Crystal, Symmetry, Case, Method, Density of states within about 0.2 eV of the Fermi energy [states/eV per atom]
RuRhPtAl3, "Amm2, No. 38", biaxially strained by -1.5% in the (001) plane, TM, 0.209